According to r2SCAN+SOC, electrons in Zn2GeF6 in P-31m has a Seebeck coefficient at 600 K (doping 1e+18 per cm³) of -530 μV/K, a Seebeck coefficient at 600 K (doping 1e+19 per cm³) of -333 μV/K, a Seebeck coefficient at 600 K (doping 1e+20 per cm³) of -152 μV/K and a Seebeck coefficient at 600 K (doping 1e+21 per cm³) of -49 μV/K.
At the r2SCAN+SOC level, electrons as charge carriers in CaSnO3 (calcium stannate) in No. 63 shows a Seebeck coefficient at 600 K (doping 1e+18 per cm³) of -451 μV/K, a Seebeck coefficient at 600 K (doping 1e+19 per cm³) of -257 μV/K and a Seebeck coefficient at 600 K (doping 1e+20 per cm³) of -96 μV/K.
At the HSE06+SOC level, hole-type charge carriers in BaReH9 (barium nonahydridorhenate) in No. 194 shows a Seebeck coefficient at 600 K (doping 1e+18 per cm³) of 568 μV/K, a Seebeck coefficient at 600 K (doping 1e+19 per cm³) of 372 μV/K, a Seebeck coefficient at 600 K (doping 1e+20 per cm³) of 198 μV/K and a Seebeck coefficient at 600 K (doping 1e+21 per cm³) of 94 μV/K.
According to HSE06+SOC, hole-type charge carriers in Mg5CdS6 in No. 12 has a Seebeck coefficient at 600 K (doping 1e+18 per cm³) of 629 μV/K, a Seebeck coefficient at 600 K (doping 1e+19 per cm³) of 433 μV/K, a Seebeck coefficient at 600 K (doping 1e+20 per cm³) of 258 μV/K and a Seebeck coefficient at 600 K (doping 1e+21 per cm³) of 144 μV/K.
According to r2SCAN+SOC, hole-type charge carriers in ordered CdGe0.5Si0.5P2 in No. 82 has a Seebeck coefficient at 600 K (doping 1e+18 per cm³) of 619 μV/K, a Seebeck coefficient at 600 K (doping 1e+19 per cm³) of 425 μV/K, a Seebeck coefficient at 600 K (doping 1e+20 per cm³) of 252 μV/K and a Seebeck coefficient at 600 K (doping 1e+21 per cm³) of 119 μV/K.
According to r2SCAN+SOC, hole-type charge carriers in YAgCr2O8 in No. 82 (remark: The undoped crystal's own electrons and holes change the coefficient by 10 μV/K or more up to 10¹⁸ per cm³ at 900 K, and the second set's often at heavier doping and lower temperature too. Those values hang on the gap, and on giving electrons and holes the same relaxation time. r2SCAN usually makes a gap too narrow. HSE06 gives these bands a gap of 2.37 eV; The holes are so heavy that they may hop rather than move in bands, which the calculation assumes) has a Seebeck coefficient at 600 K (doping 1e+18 per cm³) of 815 μV/K, a Seebeck coefficient at 600 K (doping 1e+19 per cm³) of 617 μV/K, a Seebeck coefficient at 600 K (doping 1e+20 per cm³) of 419 μV/K and a Seebeck coefficient at 600 K (doping 1e+21 per cm³) of 220 μV/K.
At the HSE06+SOC level, hole-type charge carriers in PbP7 in No. 14 shows a Seebeck coefficient at 600 K (doping 1e+18 per cm³) of 560 μV/K, a Seebeck coefficient at 600 K (doping 1e+19 per cm³) of 363 μV/K, a Seebeck coefficient at 600 K (doping 1e+20 per cm³) of 181 μV/K and a Seebeck coefficient at 600 K (doping 1e+21 per cm³) of 35 μV/K.
At the HSE06+SOC level, hole-type charge carriers in CaGa2O4 (calcium gallate) in No. 33 (remark: The holes are so heavy that they may hop rather than move in bands, which the calculation assumes) shows a Seebeck coefficient at 600 K (doping 1e+18 per cm³) of 803 μV/K, a Seebeck coefficient at 600 K (doping 1e+19 per cm³) of 604 μV/K, a Seebeck coefficient at 600 K (doping 1e+20 per cm³) of 406 μV/K and a Seebeck coefficient at 600 K (doping 1e+21 per cm³) of 207 μV/K.
At the r2SCAN+SOC level, hole-type charge carriers in Ba2SrF6 in No. 71 (remark: The holes are so heavy that they may hop rather than move in bands, which the calculation assumes) shows a Seebeck coefficient at 600 K (doping 1e+18 per cm³) of 875 μV/K, a Seebeck coefficient at 600 K (doping 1e+19 per cm³) of 677 μV/K, a Seebeck coefficient at 600 K (doping 1e+20 per cm³) of 479 μV/K and a Seebeck coefficient at 600 K (doping 1e+21 per cm³) of 281 μV/K.
At the r2SCAN+SOC level, hole-type charge carriers in MoS2 (molybdenum disulfide) in No. 194 shows a Seebeck coefficient at 600 K (doping 1e+18 per cm³) of 574 μV/K, a Seebeck coefficient at 600 K (doping 1e+19 per cm³) of 377 μV/K, a Seebeck coefficient at 600 K (doping 1e+20 per cm³) of 186 μV/K and a Seebeck coefficient at 600 K (doping 1e+21 per cm³) of 80 μV/K.
At the HSE06+SOC level, holes in Cu3AsSeS3 in Cm shows a Seebeck coefficient at 600 K (doping 1e+18 per cm³) of 248 μV/K, a Seebeck coefficient at 600 K (doping 1e+19 per cm³) of 426 μV/K, a Seebeck coefficient at 600 K (doping 1e+20 per cm³) of 252 μV/K and a Seebeck coefficient at 600 K (doping 1e+21 per cm³) of 104 μV/K.
At the r2SCAN+SOC level, hole-type charge carriers in ZnRh2Se4 in No. 227 (remark: The undoped crystal's own electrons and holes change the coefficient by 10 μV/K or more up to 10¹⁹ per cm³ at 600 K and up to 10²⁰ at 900 K, and the second set's often at heavier doping and lower temperature too. Those values, of which some even have their sign reversed, hang on the gap, and on giving electrons and holes the same relaxation time. r2SCAN usually makes a gap too narrow. HSE06 gives these bands a gap of 1.17 eV) shows a Seebeck coefficient at 600 K (doping 1e+18 per cm³) of -279 μV/K, a Seebeck coefficient at 600 K (doping 1e+19 per cm³) of 478 μV/K, a Seebeck coefficient at 600 K (doping 1e+20 per cm³) of 384 μV/K and a Seebeck coefficient at 600 K (doping 1e+21 per cm³) of 186 μV/K.
At the HSE06+SOC level, electrons in Al2(CN2)3 in R-3c shows a Seebeck coefficient at 600 K (doping 1e+18 per cm³) of -579 μV/K, a Seebeck coefficient at 600 K (doping 1e+19 per cm³) of -381 μV/K, a Seebeck coefficient at 600 K (doping 1e+20 per cm³) of -194 μV/K and a Seebeck coefficient at 600 K (doping 1e+21 per cm³) of -69 μV/K.
At the HSE06+SOC level, holes in Zr2TiNi3PdAs4 in Pm shows a Seebeck coefficient at 600 K (doping 1e+18 per cm³) of -6 μV/K, a Seebeck coefficient at 600 K (doping 1e+19 per cm³) of -5 μV/K, a Seebeck coefficient at 600 K (doping 1e+20 per cm³) of 2 μV/K and a Seebeck coefficient at 600 K (doping 1e+21 per cm³) of 35 μV/K.
At the r2SCAN+SOC level, holes in KYP2O7 in Cmcm shows a Seebeck coefficient at 600 K (doping 1e+18 per cm³) of 793 μV/K, a Seebeck coefficient at 600 K (doping 1e+19 per cm³) of 595 μV/K, a Seebeck coefficient at 600 K (doping 1e+20 per cm³) of 398 μV/K and a Seebeck coefficient at 600 K (doping 1e+21 per cm³) of 210 μV/K.
According to r2SCAN+SOC, electrons as charge carriers in LuPt2B in No. 180 (remark: The undoped crystal's own electrons and holes change the coefficient by 10 μV/K or more up to 10²⁰ per cm³ at 300 K, up to 10²¹ at 600 K and up to 10²¹ at 900 K, and the second set's often at heavier doping and lower temperature too. Those values, of which some even have their sign reversed, hang on the overlap, and on giving electrons and holes the same relaxation time. r2SCAN can close a real gap. HSE06 gives these bands no gap) has a Seebeck coefficient at 600 K (doping 1e+18 per cm³) of 5 μV/K, a Seebeck coefficient at 600 K (doping 1e+19 per cm³) of 4 μV/K, a Seebeck coefficient at 600 K (doping 1e+20 per cm³) of 0 μV/K and a Seebeck coefficient at 600 K (doping 1e+21 per cm³) of -50 μV/K.
At the HSE06+SOC level, hole-type charge carriers in BaSr2(PO4)2 in No. 166 shows a Seebeck coefficient at 600 K (doping 1e+18 per cm³) of 841 μV/K, a Seebeck coefficient at 600 K (doping 1e+19 per cm³) of 643 μV/K, a Seebeck coefficient at 600 K (doping 1e+20 per cm³) of 445 μV/K and a Seebeck coefficient at 600 K (doping 1e+21 per cm³) of 246 μV/K.
At the HSE06+SOC level, hole-type charge carriers in hexagonal yttrium fluorosulfide shows a Seebeck coefficient at 600 K (doping 1e+18 per cm³) of 629 μV/K, a Seebeck coefficient at 600 K (doping 1e+19 per cm³) of 432 μV/K, a Seebeck coefficient at 600 K (doping 1e+20 per cm³) of 246 μV/K and a Seebeck coefficient at 600 K (doping 1e+21 per cm³) of 84 μV/K.
At the r2SCAN+SOC level, electrons as charge carriers in orthorhombic strontium cerate (remark: The electrons are so heavy that they may hop rather than move in bands, which the calculation assumes) shows a Seebeck coefficient at 600 K (doping 1e+18 per cm³) of -939 μV/K, a Seebeck coefficient at 600 K (doping 1e+19 per cm³) of -741 μV/K, a Seebeck coefficient at 600 K (doping 1e+20 per cm³) of -542 μV/K and a Seebeck coefficient at 600 K (doping 1e+21 per cm³) of -347 μV/K.
At the HSE06+SOC level, hole-type charge carriers in BaSnTeO6 in No. 163 (remark: The holes are so heavy that they may hop rather than move in bands, which the calculation assumes) shows a Seebeck coefficient at 600 K (doping 1e+18 per cm³) of 852 μV/K, a Seebeck coefficient at 600 K (doping 1e+19 per cm³) of 654 μV/K, a Seebeck coefficient at 600 K (doping 1e+20 per cm³) of 456 μV/K and a Seebeck coefficient at 600 K (doping 1e+21 per cm³) of 258 μV/K.
According to r2SCAN+SOC, hole-type charge carriers in CaMg5Se6 in No. 12 has a Seebeck coefficient at 600 K (doping 1e+18 per cm³) of 639 μV/K, a Seebeck coefficient at 600 K (doping 1e+19 per cm³) of 441 μV/K, a Seebeck coefficient at 600 K (doping 1e+20 per cm³) of 249 μV/K and a Seebeck coefficient at 600 K (doping 1e+21 per cm³) of 99 μV/K.
At the r2SCAN+SOC level, hole-type charge carriers in ZnMoTeO6 in No. 18 shows a Seebeck coefficient at 600 K (doping 1e+18 per cm³) of 829 μV/K, a Seebeck coefficient at 600 K (doping 1e+19 per cm³) of 631 μV/K, a Seebeck coefficient at 600 K (doping 1e+20 per cm³) of 432 μV/K and a Seebeck coefficient at 600 K (doping 1e+21 per cm³) of 232 μV/K.
According to HSE06+SOC, electrons as charge carriers in glaserite-type K1.5Na0.5SeO4 in No. 164 has a Seebeck coefficient at 600 K (doping 1e+18 per cm³) of -502 μV/K, a Seebeck coefficient at 600 K (doping 1e+19 per cm³) of -306 μV/K and a Seebeck coefficient at 600 K (doping 1e+20 per cm³) of -130 μV/K.
At the HSE06+SOC level, hole-type charge carriers in NaSn(C2O4)F·H2O in No. 2 shows a Seebeck coefficient at 600 K (doping 1e+18 per cm³) of 690 μV/K, a Seebeck coefficient at 600 K (doping 1e+19 per cm³) of 492 μV/K, a Seebeck coefficient at 600 K (doping 1e+20 per cm³) of 294 μV/K and a Seebeck coefficient at 600 K (doping 1e+21 per cm³) of 105 μV/K.